Calculated properties

According to PBEsol, Si: the Si(001) surface with 2 B, 1 P and 2 H added, and 2 Si removed, structure 4d4708 has a total energy change from the initial state of -3.71 eV.